First-principles data

* Al3TaZr4 (I4/mcm): r2SCAN meta-GGA Bader partial charge averaged over Zr sites 0.96 e, Bader partial charge averaged over Ta sites -0.40 e, Bader partial charge averaged over Al sites -1.15 e
* UHg3F6 (P-31m): r2SCAN+rVV10 Bader partial charge averaged over Hg sites 0.31 e, Bader partial charge averaged over U sites 3.12 e, Bader partial charge averaged over F sites -0.68 e
* Cu2CdGeSe4 (Pc): r2SCAN meta-GGA Bader partial charge averaged over Cu sites 0.43 e, Bader partial charge averaged over Cd sites 0.80 e, Bader partial charge averaged over Ge sites 0.97 e, Bader partial charge averaged over Se sites -0.66 e
* MgCuO2 (I4_1/amd): r2SCAN+U Bader partial charge averaged over Cu sites 1.14 e, Bader partial charge averaged over Mg sites 1.75 e, Bader partial charge averaged over O sites -1.44 e
* Mg5Si3 (P4/ncc): r2SCAN meta-GGA Bader partial charge averaged over Mg sites 1.53 e, Bader partial charge averaged over Si sites -2.56 e
* LaCaN4 (C2): r2SCAN meta-GGA Bader partial charge averaged over Ca sites 1.51 e, Bader partial charge averaged over La sites 1.76 e, Bader partial charge averaged over N sites -0.82 e
* Zn2PdMg4 (R-3m): r2SCAN meta-GGA Bader partial charge averaged over Mg sites 1.49 e, Bader partial charge averaged over Pd sites -2.16 e, Bader partial charge averaged over Zn sites -1.91 e
* Cu2Cr3SbS8 (R-3m): r2SCAN meta-GGA Bader partial charge averaged over Cu sites 0.60 e, Bader partial charge averaged over Cr sites 1.41 e, Bader partial charge averaged over Sb sites 1.67 e, Bader partial charge averaged over S sites -0.89 e
* C26H20O4 (P-1): r2SCAN+rVV10 Bader partial charge averaged over C sites 0.14 e, Bader partial charge averaged over H sites 0.06 e, Bader partial charge averaged over O sites -1.19 e
* Mn2P3 (C2/m): r2SCAN meta-GGA Bader partial charge averaged over Mn sites 0.74 e, Bader partial charge averaged over P sites -0.50 e
* Ga2Pd2Mg2La (R-3m): r2SCAN meta-GGA Bader partial charge averaged over La sites 1.51 e, Bader partial charge averaged over Mg sites 1.52 e, Bader partial charge averaged over Pd sites -1.84 e, Bader partial charge averaged over Ga sites -0.43 e
* ZnPtF5 (C2/c): r2SCAN meta-GGA Bader partial charge averaged over Zn sites 1.52 e, Bader partial charge averaged over Pt sites 1.65 e, Bader partial charge averaged over F sites -0.63 e